Calculated properties

Ti6FeCo3Zn2 in I4mm | PET-OMat-S (machine-learned potential) (remark: doubtful: the cell and its end members may not have kept one structure) | mixing enthalpy with respect to P4/mmm Ti<sub>3</sub>Fe<sub>2</sub>Zn and P4/mmm Ti<sub>3</sub>Co<sub>2</sub>Zn: -0.208 meV atom⁻¹